DFT results

Within PET-MAD, the (111) surface of Cu7Al in Fm-3m is found to have a non-dissociative H2S adsorption energy for structures optimised and evaluated with a machine-learning interatomic potential of -0.50 eV.